DFT results

| Compound | Symmetry | Theory | Remark | Longitudinal speed of sound in a polycrystal [km/s] | Transverse speed of sound in a polycrystal [km/s] | Elastic Debye temperature [K] |
|---|---|---|---|---|---|---|
| cubic Sr2TiAlO6 | Fm-3m | PET-OMAD-S (machine-learned potential) | - | 7.528 | 4.238 | 625.3 |
| orthorhombic AgRuGa | Pmmm | DFT-PBEsol | - | 4.762 | 2.381 | 304.7 |
| cubic Hf4Ir4BiSb3 | P-43m | DFT-PBEsol | - | 4.365 | 2.293 | 277.6 |
| monoclinic GaAlIn2As2PSb | Pm | DFT-PBEsol | - | 4.459 | 2.446 | 273.3 |
| triclinic Ca6Al3GaAs8 | P1 | DFT-PBEsol | - | 4.943 | 2.847 | 328.1 |
| TlInCd2F4Cl2 | I4mm | DFT (LDA) | - | 3.404 | 1.291 | 162.1 |
| monoclinic Mg5ZnSe6 | Cm | DFT-PBEsol | - | 4.451 | 2.110 | 240.2 |
| La2CoRh2Ni | C2/m | DFT-PBEsol | - | 4.414 | 2.005 | 262.8 |
| triclinic RbCdIrIBr3Cl2 | P1 | DFT-PBEsol | - | 2.172 | 1.082 | 112.7 |
| CoPt2Ni | P2/m | HSE12 | - | 4.727 | 2.597 | 359.7 |
| cubic Zr6CuIn | Pm-3 | PET-MAD-S 1.6 (machine-learned potential) | - | 4.774 | 2.565 | 307.5 |
| cubic Cs2RbIrH6 | Fm-3m | PET-OMAD-S+D3(BJ) (machine-learned potential) | - | 2.947 | 1.671 | 219.0 |
| trigonal Tl7InS4 | P3m1 | hybrid DFT (HSE06) | - | 1.624 | 0.900 | 93.93 |
| tetragonal ZrTi3Ag2Cu2 | I4mm | DFT-PBEsol | - | 5.260 | 2.729 | 361.6 |
| cubic TiWZn4 | F-43m | MACE-MPA-0 (machine-learned potential) | - | 5.415 | 2.857 | 392.8 |
| monoclinic In2AlGaN3Sb | Pm | DFT-PBEsol | - | 5.076 | 2.557 | 333.6 |
| cubic ZrPtGe | F-43m | MACE-MPA-0 (machine-learned potential) | - | 4.878 | 2.357 | 291.4 |
| cubic Zr2MoPt | Fm-3m | PET-OMAD-S (machine-learned potential) | - | 4.788 | 2.396 | 306.5 |
| monoclinic MoWGe2Si2 | C2/m | DFT-PBEsol | - | 6.779 | 4.263 | 578.6 |
| monoclinic Fr2Au6Se3S | Cm | DFT-PBEsol | - | 1.487 | 0.787 | 84.18 |
| trigonal Be6Te5O | P31m | DFT (LDA) | - | 5.123 | 3.010 | 377.3 |
| ZrAl7 | Fm-3m | PET-MAD-S 1.6 (machine-learned potential) | - | 6.524 | 3.711 | 478.1 |
| orthorhombic Sr2Mg2PdPtSi4 | C222 | DFT-PBEsol | - | 5.349 | 3.118 | 385.2 |
| NbNi2In | Fm-3m | PET-OMat-S (machine-learned potential) | - | 5.059 | 2.303 | 314.6 |
| cubic MgTiNi4 | F-43m | MACE-MPA-0 (machine-learned potential) | - | 6.080 | 3.205 | 456.8 |
| orthorhombic Fe4AsP | Imma | DFT-PBEsol | not the ground state; doubtful: it relaxed to a cell whose proportions differ from the given one's by over 8% | 5.816 | 2.718 | 404.1 |
| orthorhombic WVGeSi3 | Amm2 | DFT-PBEsol | - | 7.130 | 4.444 | 614.2 |
| cubic TaHf3C4 | Pm-3m | MACE-MPA-0 (machine-learned potential) | - | 6.821 | 4.136 | 591.8 |
| monoclinic AlIn2B2As5 | Cm | DFT-PBEsol | - | 5.157 | 2.937 | 355.9 |
| cubic Ir7Cu | Fm-3m | DFT-PBEsol | - | 5.343 | 2.967 | 410.0 |
| orthorhombic TiWN | Imma | DFT-PBEsol | - | 6.217 | 3.365 | 491.7 |
| triclinic MgCdZn4Se4STe | P1 | DFT-PBEsol | - | 4.180 | 2.097 | 242.1 |